Cu<sub>3</sub>Sr<sub>2</sub>O<sub>5</sub> (Cmmm)
functional: DFT (r2SCAN)
ρ: 5.62 g/cm³
decomposition energy ΔE<sub>d</sub> (compound minus competing phases): 8 meV/atom
cohesive energy of the solid: 4.63 eV/atom

Ir<sub>3</sub>Fe<sub>2</sub> (I4/mmm)
functional: DFT (r2SCAN)
ρ: 17.01 g/cm³
decomposition energy ΔE<sub>d</sub> (compound minus competing phases): 50 meV/atom
cohesive energy of the solid: 6.26 eV/atom
DOS at the Fermi level: 0.78 per eV per atom

AlNbTi<sub>2</sub> (Cmcm)
functional: DFT (r2SCAN)
ρ: 5.34 g/cm³
decomposition energy ΔE<sub>d</sub> (compound minus competing phases): -11 meV/atom
cohesive energy of the solid: 5.15 eV/atom
DOS at the Fermi level: 0.70 per eV per atom

G-phase Al<sub>16</sub>Co<sub>7</sub>Ti<sub>6</sub>
functional: DFT (r2SCAN)
ρ: 4.71 g/cm³
decomposition energy ΔE<sub>d</sub> (compound minus competing phases): 23 meV/atom
cohesive energy of the solid: 4.58 eV/atom
DOS at the Fermi level: 0.62 per eV per atom

Fe2VSi (Fm-3m)
functional: DFT (r2SCAN)
ρ: 7.10 g/cm³
decomposition energy ΔE<sub>d</sub> (compound minus competing phases): -21 meV/atom
cohesive energy of the solid: 5.03 eV/atom
DOS at the Fermi level: 0.36 per eV per atom

Sc2ReOs3 (P63/mmc)
functional: DFT (r2SCAN)
ρ: 14.06 g/cm³
decomposition energy ΔE<sub>d</sub> (compound minus competing phases): -6 meV/atom
cohesive energy of the solid: 7.08 eV/atom
DOS at the Fermi level: 0.95 per eV per atom

TiSn9O20 (C2/m)
functional: DFT (r2SCAN)
ρ: 6.66 g/cm³
decomposition energy ΔE<sub>d</sub> (compound minus competing phases): 11 meV/atom
cohesive energy of the solid: 4.99 eV/atom

C15 ZrCo2 (Fd-3m)
functional: DFT (r2SCAN)
ρ: 8.29 g/cm³
decomposition energy ΔE<sub>d</sub> (compound minus competing phases): 34 meV/atom
cohesive energy of the solid: 5.26 eV/atom
DOS at the Fermi level: 0.63 per eV per atom
experiment: density 8.46 g/cm³

MoVZr (Imma)
functional: DFT (r2SCAN)
ρ: 7.59 g/cm³
decomposition energy ΔE<sub>d</sub> (compound minus competing phases): -8 meV/atom
cohesive energy of the solid: 5.43 eV/atom
DOS at the Fermi level: 0.96 per eV per atom

Na<sub>2</sub>GeO<sub>3</sub> (Cmc2<sub>1</sub>)
functional: DFT (r2SCAN)
ρ: 3.37 g/cm³
decomposition energy ΔE<sub>d</sub> (compound minus competing phases): -57 meV/atom
cohesive energy of the solid: 4.36 eV/atom
experiment: density 3.31 g/cm³ (295 K)

Bi<sub>4</sub>O<sub>7</sub> (P-1)
functional: r²SCAN+rVV10
ρ: 9.32 g/cm³
decomposition energy ΔE<sub>d</sub> (compound minus competing phases): -9 meV/atom
cohesive energy of the solid: 4.00 eV/atom

Cu<sub>2</sub>KS<sub>3</sub> (Cmcm)
functional: DFT (r2SCAN)
ρ: 3.48 g/cm³
decomposition energy ΔE<sub>d</sub> (compound minus competing phases): 29 meV/atom
cohesive energy of the solid: 3.48 eV/atom
DOS at the Fermi level: 0.35 per eV per atom

face-centered cubic Ba
functional: DFT (r2SCAN)
ρ: 3.40 g/cm³
cohesive energy of the solid: 2.00 eV/atom
DOS at the Fermi level: 1.345 per eV per atom
experiment: Ba (bcc, Im-3m): density 3.62 g/cm³ (293 K), cohesive energy 42.5 kcal/mol (heat of sublimation)

wurtzite HgS (P63mc)
functional: r²SCAN+rVV10
ρ: 7.54 g/cm³
decomposition energy ΔE<sub>d</sub> (compound minus competing phases): 44 meV/atom
cohesive energy of the solid: 2.11 eV/atom
DOS at the Fermi level: 0.00 per eV per atom
experiment: HgS (phase not stated): density 7.73 g/cm³, cohesive energy 398.3 kJ/mol, or 2.064 eV per atom (enthalpy of atomisation at 298 K)

Nd3Au3Bi4 (I-43d)
functional: DFT (r2SCAN)
ρ: 11.41 g/cm³
decomposition energy ΔE<sub>d</sub> (compound minus competing phases): -60 meV/atom

orthorhombic NiMnGe
functional: DFT (r2SCAN)
ρ: 7.83 g/cm³
decomposition energy ΔE<sub>d</sub> (compound minus competing phases): 14 meV/atom
cohesive energy of the solid: 4.24 eV/atom
DOS at the Fermi level: 0.45 per eV per atom

Rh<sub>2</sub>MgP (Pnma)
functional: DFT (r2SCAN)
ρ: 7.59 g/cm³
decomposition energy ΔE<sub>d</sub> (compound minus competing phases): -3 meV/atom
cohesive energy of the solid: 4.78 eV/atom
DOS at the Fermi level: 0.37 per eV per atom

Zr2TcRh (Fm-3m)
functional: DFT (r2SCAN)
ρ: 9.05 g/cm³
decomposition energy ΔE<sub>d</sub> (compound minus competing phases): 27 meV/atom
cohesive energy of the solid: 6.46 eV/atom
DOS at the Fermi level: 0.46 per eV per atom

Ni<sub>2</sub>Mn (P4/mmm)
functional: DFT (r2SCAN)
ρ: 8.37 g/cm³
decomposition energy ΔE<sub>d</sub> (compound minus competing phases): 21 meV/atom
cohesive energy of the solid: 4.39 eV/atom
DOS at the Fermi level: 0.47 per eV per atom

Cu<sub>4</sub>Hf<sub>3</sub>Si<sub>2</sub> (P-62m)
functional: DFT (r2SCAN)
ρ: 10.44 g/cm³
decomposition energy ΔE<sub>d</sub> (compound minus competing phases): -27 meV/atom
cohesive energy of the solid: 5.42 eV/atom
DOS at the Fermi level: 0.33 per eV per atom

Sn<sub>2</sub>Ni<sub>5</sub>Li<sub>5</sub>O<sub>12</sub> (C2)
functional: r²SCAN+U
ρ: 5.63 g/cm³
decomposition energy ΔE<sub>d</sub> (compound minus competing phases): 16 meV/atom

cubic Laves phase Ir<sub>2</sub>La
functional: DFT (r2SCAN)
ρ: 15.22 g/cm³
decomposition energy ΔE<sub>d</sub> (compound minus competing phases): -116 meV/atom
cohesive energy of the solid: 6.84 eV/atom
DOS at the Fermi level: 0.31 per eV per atom

Fe<sub>2</sub>Sr<sub>2</sub>Ge<sub>2</sub>N (C2/m)
functional: DFT (r2SCAN)
ρ: 5.41 g/cm³
decomposition energy ΔE<sub>d</sub> (compound minus competing phases): -8 meV/atom
cohesive energy of the solid: 4.18 eV/atom
DOS at the Fermi level: 0.26 per eV per atom

Sb<sub>4</sub>Te<sub>3</sub>Se<sub>3</sub> (R3m)
functional: r²SCAN+rVV10
ρ: 6.12 g/cm³
cohesive energy of the solid: 2.89 eV/atom

TiRhAs (Pnma)
functional: DFT (r2SCAN)
ρ: 8.36 g/cm³
decomposition energy ΔE<sub>d</sub> (compound minus competing phases): 53 meV/atom
cohesive energy of the solid: 5.29 eV/atom
DOS at the Fermi level: 0.14 per eV per atom

Ca<sub>3</sub>AsCl<sub>3</sub> (Pm-3m)
functional: DFT (r2SCAN)
ρ: 2.64 g/cm³
decomposition energy ΔE<sub>d</sub> (compound minus competing phases): -24 meV/atom
cohesive energy of the solid: 4.17 eV/atom

PtTi<sub>3</sub> (Pm-3n), spin polarization neglected
functional: DFT (r2SCAN)
ρ: 8.88 g/cm³
cohesive energy of the solid: 5.62 eV/atom
DOS at the Fermi level: 1.178 per eV per atom

Mg<sub>2</sub>BaF<sub>6</sub> (P4/mmm)
functional: DFT (r2SCAN)
ρ: 3.84 g/cm³
decomposition energy ΔE<sub>d</sub> (compound minus competing phases): 44 meV/atom
cohesive energy of the solid: 5.11 eV/atom

ZrTm<sub>3</sub> (P6<sub>3</sub>/mmc)
functional: DFT (r2SCAN)
ρ: 8.82 g/cm³
decomposition energy ΔE<sub>d</sub> (compound minus competing phases): 61 meV/atom
DOS at the Fermi level: 1.06 per eV per atom

Fe<sub>2</sub>BaH<sub>6</sub> (P6/mmm)
functional: DFT (r2SCAN)
ρ: 4.57 g/cm³
decomposition energy ΔE<sub>d</sub> (compound minus competing phases): 10 meV/atom
cohesive energy of the solid: 3.08 eV/atom
DOS at the Fermi level: 0.16 per eV per atom

Be<sub>2</sub>SeS (P-4m2)
functional: DFT (r2SCAN)
ρ: 3.40 g/cm³
decomposition energy ΔE<sub>d</sub> (compound minus competing phases): 16 meV/atom
cohesive energy of the solid: 4.33 eV/atom

ZrTa2C3 (P-3m1)
functional: revTPSS
ρ: 11.70 g/cm³
DOS at the Fermi level: 0.28 per eV per atom